- α-cristobalite SiO2(101) slab with 4.9 single Si–OH groups per square nanometer of surface, reaction O-SnI3* + H2O → O-SnI2(OH)* + HI (co-reactant's ligand exchange; following O-H* + SnI4 → O-SnI3* + HI; the grafted Sn is bonded to one O of the surface), 1.63 nm² cell: transition-state theory on rev-vdW-DF2//r2SCAN+rVV10 (remark: r2SCAN+rVV10 missed its lab check on barriers; the products lie above the transition state; the saddle may be that of another motion) log10 of the reaction rate per free site (s⁻¹) from the gas phase at 1 Torr and 100 °C -4.2, log10 of the reaction rate per free site (s⁻¹) from the gas phase at 1 Torr and 200 °C -3.3, log10 of the reaction rate per free site (s⁻¹) from the gas phase at 1 Torr and 300 °C -2.6, log10 of the reaction rate per free site (s⁻¹) from the gas phase at 1 Torr and 400 °C -2.2, base-10 logarithm of the forward reaction rate constant (s⁻¹) from the adsorbed complex at 100 °C -1.2, base-10 logarithm of the forward reaction rate constant (s⁻¹) from the adsorbed complex at 200 °C 1.5
- Ge(111) with a single fluorine atom chemisorbed on each first-layer germanium atom, etch step (*Ge)GeF3 + H2O(g) → *GeH + GeF3(OH)(g) (H2O breaking the last Ge-Ge back bond; once the site has reacted with 2 F2), 1.25 nm² cell: transition-state theory on HSE06-D3(BJ)//r2SCAN+rVV10 (remark: r2SCAN+rVV10 missed its lab check on barriers; a higher saddle may lie on the way; an adsorbed atom starts beneath the surface; other bonds change too) log10 of the reaction rate per free site in s⁻¹ from the gas phase at 1 Torr and 25 °C -0.6, log10 of the reaction rate per free site in s⁻¹ from the gas phase at 1 Torr and 250 °C 0.4, log10 of the reaction rate per free site in s⁻¹ from the gas phase at 1 Torr and 600 °C 1.2, log10 k (k in s⁻¹, reaction from the adsorbed state, 25 °C) 2.3, log10 k (k in s⁻¹, reaction from the adsorbed state, 250 °C) 7.2, log10 k (k in s⁻¹, reaction from the adsorbed state, 600 °C) 9.9
- (0001) surface of β-Si3N4 covered by 6.0 NH2 and 6.0 NH per nm², reaction N-WCl4* + N2H4 → N-WCl3(NHNH2)* + HCl (co-reactant's ligand exchange; following N-H* + WCl5 → N-WCl4* + HCl; the grafted W is bonded to one N of the surface; one surface proton has also moved), 1.50 nm² cell: transition-state theory on r2SCAN+rVV10 (remark: this method missed its lab check on barriers; a lower path may exist; the products lie above the transition state) log10 of the reaction rate per free site in s⁻¹ from the gas at 1 Torr and 200 °C 1.3, log10 of the reaction rate per free site in s⁻¹ from the gas at 1 Torr and 300 °C 1.4, log10 of the reaction rate per free site in s⁻¹ from the gas at 1 Torr and 400 °C 1.6, log10 of the surface reaction rate constant in s⁻¹, starting from the adsorbed state, at 100 °C -1.1, log10 of the surface reaction rate constant in s⁻¹, starting from the adsorbed state, at 200 °C 2.0, log10 of the surface reaction rate constant in s⁻¹, starting from the adsorbed state, at 300 °C 4.0
- (01-12)-oriented InF3 surface, ligand transfer F* + SiCl3(CH3) → Cl* + SiFCl2(CH3), which hands Cl to a top In atom (originally bonded to 6 F), 1.17 nm² cell: transition-state theory on r2SCAN+rVV10 (remark: this method missed its lab check on barriers) log10 of the reaction rate per free site (s⁻¹) from the gas at 1 Torr and 150 °C 2.8, log10 of the reaction rate per free site (s⁻¹) from the gas at 1 Torr and 250 °C 2.5, log10 of the reaction rate per free site (s⁻¹) from the gas at 1 Torr and 350 °C 2.3, log10 of the surface reaction rate constant in s⁻¹ at 150 °C, from the adsorbed state 8.7, log10 of the surface reaction rate constant in s⁻¹ at 250 °C, from the adsorbed state 9.5, log10 of the surface reaction rate constant in s⁻¹ at 350 °C, from the adsorbed state 10.0
- pristine (10-10) facet of hexagonal wurtzite ZnO, etch step CF3I(g) → CF3 (on 1 O) + I (on 2 Zn) (CF3I breaking its C-I bond), 1.34 nm² cell: transition-state theory on HSE06-D3(BJ)//r2SCAN+rVV10 (remark: not checked against measurements) log10 of the reaction rate per free site in s⁻¹ from the gas phase at 1 Torr and 250 °C -8.7, log10 of the reaction rate per free site in s⁻¹ from the gas phase at 1 Torr and 600 °C -4.5, log10 k (k in s⁻¹, reaction from the adsorbed state, 25 °C) -20.0, log10 k (k in s⁻¹, reaction from the adsorbed state, 250 °C) -6.0, log10 k (k in s⁻¹, reaction from the adsorbed state, 600 °C) 1.4
- H-covered Si(001)-2×1, reaction SiCl4(g) + H* → SiCl3* + HCl(g) (exchange with a surface group; the two bonds swap partners) at a surface Si atom, 2.36 nm² cell: transition-state theory on ωB97M-V//r2SCAN+rVV10 (remark: not checked against measurements; another reaction may be faster) log10 of the reaction rate per free site in s⁻¹ from the gas at 1 Torr and 400 °C -11.4, log10 of the reaction rate per free site in s⁻¹ from the gas at 1 Torr and 600 °C -8.1, log10 of the reaction rate per free site in s⁻¹ from the gas at 1 Torr and 800 °C -6.0, log10 of the reaction rate per free site in s⁻¹ from the gas at 1 Torr and 1000 °C -4.6, log10 of the surface reaction rate constant in s⁻¹, starting from the adsorbed state, at 400 °C -3.1, log10 of the surface reaction rate constant in s⁻¹, starting from the adsorbed state, at 600 °C 0.6
- amorphous AlOF, ligand transfer F* + Zn(CH3)2 → CH3* + ZnF(CH3), which hands CH3 to a top Al atom (originally bonded to 4 F and 2 O), 1.39 nm² cell: transition-state theory on HSE06-D3(BJ)//r2SCAN+rVV10 (remark: r2SCAN+rVV10 missed its lab check on barriers; a higher saddle may lie on the way; a lower path may exist; one site of one small amorphous model; the barrier may be largely the molecule's release from another site; the products lie above the transition state; the starting site has a lower form) log10 of the reaction rate per free site (s⁻¹) from the gas at 1 Torr and 150 °C -5.5, log10 of the reaction rate per free site (s⁻¹) from the gas at 1 Torr and 250 °C -4.3, log10 of the reaction rate per free site (s⁻¹) from the gas at 1 Torr and 350 °C -3.5, log10 of the surface reaction rate constant in s⁻¹ at 150 °C, from the adsorbed state -1.4, log10 of the surface reaction rate constant in s⁻¹ at 250 °C, from the adsorbed state 1.2, log10 of the surface reaction rate constant in s⁻¹ at 350 °C, from the adsorbed state 2.9
- otherwise clean GaN(10-10) with one Mg placed in the nearest top site of like kind that is not bonded to the site, reaction NH3(g) + CH3* → NH2* + CH4(g) (exchange with a surface group; the molecule's H atom bonds to the surface group's C atom, and the rest of the molecule stays on the surface) at a surface Ga atom, a neighbouring N bears H, 1.32 nm² cell: transition-state theory on HSE06-D3(BJ)//r2SCAN+rVV10 (remark: not checked against measurements) log10 of the reaction rate per free site in s⁻¹ from the gas at 1 Torr and 700 °C 1.8, log10 of the reaction rate per free site in s⁻¹ from the gas at 1 Torr and 900 °C 1.9, log10 of the reaction rate per free site in s⁻¹ from the gas at 1 Torr and 1100 °C 2.0, log10 of the surface reaction rate constant in s⁻¹, starting from the adsorbed state, at 700 °C 5.2, log10 of the surface reaction rate constant in s⁻¹, starting from the adsorbed state, at 900 °C 6.6, log10 of the surface reaction rate constant in s⁻¹, starting from the adsorbed state, at 1100 °C 7.5
- (2×4) mixed-dimer phase of the bare InP(001) surface, reaction CCl4(g) → CCl3* + Cl* (dissociative adsorption; CCl3 goes to the P atom and Cl to the In atom) at the two atoms of one dimer (bare In and bare P), 2.77 nm² cell: transition-state theory on r2SCAN+rVV10 (remark: this method missed its lab check on barriers) log10 of the reaction rate per free site in s⁻¹ from the gas at 1 Torr and 400 °C 2.8, log10 of the reaction rate per free site in s⁻¹ from the gas at 1 Torr and 550 °C 2.8, log10 of the reaction rate per free site in s⁻¹ from the gas at 1 Torr and 700 °C 2.9, log10 of the surface reaction rate constant in s⁻¹, starting from the adsorbed state, at 400 °C 10.4, log10 of the surface reaction rate constant in s⁻¹, starting from the adsorbed state, at 550 °C 10.9, log10 of the surface reaction rate constant in s⁻¹, starting from the adsorbed state, at 700 °C 11.2
- H/Ge(001)-(2×1), reaction SiH4(g) + H* → SiH3* + H2(g) (exchange with a surface group; the molecule's Si atom gives one of its own H atoms to the leaving group, and takes the surface's) at a surface Sn atom next to Ge, 2.56 nm² cell: transition-state theory on RPBE//r2SCAN+rVV10 (remark: not checked against measurements; a lower path may exist) log10 of the reaction rate per free site in s⁻¹ from the gas at 1 Torr and 300 °C -15.2, log10 of the reaction rate per free site in s⁻¹ from the gas at 1 Torr and 400 °C -12.1, log10 of the reaction rate per free site in s⁻¹ from the gas at 1 Torr and 500 °C -9.8
- clean (110) face of GaAs, reaction Si2H6(g) → SiH3* + SiH3* (dissociative adsorption; SiH3 goes to the Ga atom and SiH3 to the As atom) at two bonded surface atoms (bare Ga and bare As), 1.35 nm² cell: transition-state theory on rev-vdW-DF2//r2SCAN+rVV10 (remark: r2SCAN+rVV10 missed its lab check on barriers) log10 of the reaction rate per free site in s⁻¹ from the gas at 1 Torr and 400 °C -5.2, log10 of the reaction rate per free site in s⁻¹ from the gas at 1 Torr and 550 °C -3.9, log10 of the reaction rate per free site in s⁻¹ from the gas at 1 Torr and 700 °C -2.9, log10 of the surface reaction rate constant in s⁻¹, starting from the adsorbed state, at 400 °C 2.8, log10 of the surface reaction rate constant in s⁻¹, starting from the adsorbed state, at 550 °C 4.5, log10 of the surface reaction rate constant in s⁻¹, starting from the adsorbed state, at 700 °C 5.6
- monoclinic ZrO2(-111), hydroxylated with 2.3 nm⁻² terminal OH, 2.3 nm⁻² bridging OH and 2.3 nm⁻² H2O, reaction O-H* + InMe3 → O-InMe2* + CH4 (first ligand exchange), 1.33 nm² cell: transition-state theory on HSE06-D3(BJ)//r2SCAN+rVV10 (remark: r2SCAN+rVV10 missed its lab check on barriers) log10 of the reaction rate per free site in s⁻¹ from the gas at 1 Torr and 300 °C 3.8, log10 of the reaction rate per free site in s⁻¹ from the gas at 1 Torr and 400 °C 3.2
- 2×2 In adatom structure of clean InN(000-1), reaction H2(g) → H* + H* (dissociative adsorption; H goes to the N rest atom and H to the In adatom) at an adatom and the nearest rest atom (bare In and bare N), 1.30 nm² cell: transition-state theory on HSE06-D3(BJ)//r2SCAN+rVV10 (remark: r2SCAN+rVV10 missed its lab check on barriers) log10 of the reaction rate per free site in s⁻¹ from the gas at 1 Torr and 400 °C 2.8, log10 of the reaction rate per free site in s⁻¹ from the gas at 1 Torr and 550 °C 3.0, log10 of the reaction rate per free site in s⁻¹ from the gas at 1 Torr and 700 °C 3.1
- otherwise H-covered diamond(001)-2×1, reaction NH3(g) → NH2* + H* (dissociative adsorption) at the two atoms of one dimer (bare C and bare C), 1.01 nm² cell: transition-state theory on ωB97M-V//r2SCAN+rVV10 with a CCSD(T) cluster correction (remark: r2SCAN+rVV10 missed its lab check on barriers) log10 of the reaction rate per free site in s⁻¹ from the gas at 1 Torr and 700 °C -0.7, log10 of the reaction rate per free site in s⁻¹ from the gas at 1 Torr and 900 °C -0.1, log10 of the reaction rate per free site in s⁻¹ from the gas at 1 Torr and 1100 °C 0.4
- Cl-terminated Si0.5Ge0.5(100)-(2×1) with one Cl per dimer atom, etch step (*Ge)GeCl3 + H(g) → *Ge• + GeHCl3(g) (H• breaking the last Ge-Ge back bond; once the site has reacted with 2 Cl2), at a site with one Ge that starts bonded to Cl at 2.17, Cl at 2.17, Cl at 2.19 and Ge at 2.57 Å, whose 2.57 Å bond breaks, 1.22 nm² cell: transition-state theory on HSE06-D3(BJ)//r2SCAN+rVV10 with a ωB97M-V cluster correction (remark: r2SCAN+rVV10 missed its lab check on barriers; a lower path may exist; includes the strain of a crowded layer; one random arrangement of the alloy; semilocal DFT tends to lower or remove radicals' barriers) log10 of the reaction rate per free site in s⁻¹ from the gas phase at 1 Torr and 25 °C -3.4, log10 of the reaction rate per free site in s⁻¹ from the gas phase at 1 Torr and 250 °C 0.2, log10 of the reaction rate per free site in s⁻¹ from the gas phase at 1 Torr and 600 °C 2.2
- H-saturated 3C-SiC(001) (2×1) surface, reaction NH2(g) + H* → NH3(g) (abstraction by a radical) at a surface Si atom, 1.52 nm² cell: transition-state theory on HSE06-D3(BJ)//r2SCAN+rVV10 (remark: r2SCAN+rVV10 missed its lab check on barriers; a higher saddle may lie on the way) log10 of the reaction rate per free site in s⁻¹ from the gas at 1 Torr and 1100 °C 4.3, log10 of the reaction rate per free site in s⁻¹ from the gas at 1 Torr and 1350 °C 4.4, log10 of the reaction rate per free site in s⁻¹ from the gas at 1 Torr and 1600 °C 4.5